compound	space group	system	method	result
RbNaZnS2	C2/c	+3.6% shear strain between [010] and [100]	r2SCAN	⟨dNN⟩ 2.616 Å; shortest Na nearest-neighbour distance 2.695 Å; distance from Na to its farthest first-shell neighbor 2.747 Å
cubic ZrNi4Ag	F-43m	-	r²SCAN+SOC	DOS near EF (about ±0.2 eV) 0.622 states/eV per atom